{"compound": "PdNiSi", "space_group": "#129", "method": "MACE-MPA-0 (machine-learned potential)", "formation energy [eV/atom]": -0.49}
{"compound": "Mg₂K₃F₇", "space_group": "#139", "method": "PET-MAD-S 1.6 (machine-learned potential)", "frequency of the lowest Γ-point optical mode (negative values denote imaginary frequencies) [cm-1]": 83.61}